Calculated properties

| Formula | Symmetry | System | Functional | Remark | Result |
|---|---|---|---|---|---|
| PtAg | Pmmn | (010) face, 4.7 Å thin film | hybrid DFT (HSE06) | - | mean density of states in a window of roughly ±0.2 eV centred on EF 0.472 states/eV per atom |
| Ti8In | I4/mmm | - | r²SCAN+D3(BJ)-ATM | - | mean density of states in a window of roughly ±0.2 eV centred on EF 1.062 states/eV per atom |
| Pt2CuZn | I4/mmm | (100) surface, 5.9 Å film | DFT (PBEsol) | - | mean density of states in a window of roughly ±0.2 eV centred on EF 0.516 states/eV per atom |
| HfNiAuAl | P-3m1 | (10-10) surface, 11.0 Å film | HISS | - | mean density of states in a window of roughly ±0.2 eV centred on EF 0.412 states/eV per atom |
| VW3 | Fm-3m | (110) face, 6.6 Å thin film | DFT (PBEsol) | doubtful | mean density of states in a window of roughly ±0.2 eV centred on EF 1.060 states/eV per atom |
| Nb3Ge2 | P4/mbm | - | DFT (LDA) | - | mean density of states in a window of roughly ±0.2 eV centred on EF 0.634 states/eV per atom |
| Cu5GaAl2 | I4/mmm | (100) face, 4.2 Å thin film | hybrid DFT (HSE06) | - | mean density of states in a window of roughly ±0.2 eV centred on EF 0.253 states/eV per atom |
| Ba3Au2Ge4 | C2/m | (110) face, 8.3 Å thin film | optB88-vdW | - | mean density of states in a window of roughly ±0.2 eV centred on EF 0.633 states/eV per atom |
| AlTiSiN | P63mc | (10-10) face, 7.4 Å thin film | DFT (r2SCAN) | doubtful: the cells may differ in a second way, such as a distortion that only some of them made, so their differences needn't come from the stated change | mean density of states in a window of roughly ±0.2 eV centred on EF 0.618 states/eV per atom |
| Sc4Pt3Ga | R-3m | (11-20) face, 9.3 Å thin film | DFT (r2SCAN) | - | mean density of states in a window of roughly ±0.2 eV centred on EF 0.647 states/eV per atom |
| Y2Rh2In | Immm | (010) face, 8.7 Å thin film | r²SCAN+D3(BJ) | - | mean density of states in a window of roughly ±0.2 eV centred on EF 0.665 states/eV per atom |
| CoRhAs2 | P21/m | (010) surface, 5.3 Å film | DFT (PBEsol) | doubtful | mean density of states in a window of roughly ±0.2 eV centred on EF 0.755 states/eV per atom |
| MgZr2Sn | I4/mmm | (100) face, 4.3 Å thin film | MS1 | - | mean density of states in a window of roughly ±0.2 eV centred on EF 1.630 states/eV per atom |
| VSnPtSe6 | Cm | - | HSE06+D3(BJ) | - | mean density of states in a window of roughly ±0.2 eV centred on EF 0.280 states/eV per atom; spin polarization near the Fermi level 35.18 %; highest spin moment of any atom 1.818 μ_B |
| Y2FeGa6 | - | (111) film, about 15 Å thick (on the ordered crystal's own axes), with In for the outermost Ga | SOGGA | - | mean density of states in a window of roughly ±0.2 eV centred on EF 0.496 states/eV per atom; spin polarization near the Fermi level -38.91 %; highest spin moment of any atom 2.134 μ_B |
| Cr2As | P4/nmm | (001) face, 12.4 Å thin film | DFT (r2SCAN) | - | mean density of states in a window of roughly ±0.2 eV centred on EF 0.902 states/eV per atom; spin polarization near the Fermi level 57.83 %; highest spin moment of any atom 3.879 μ_B |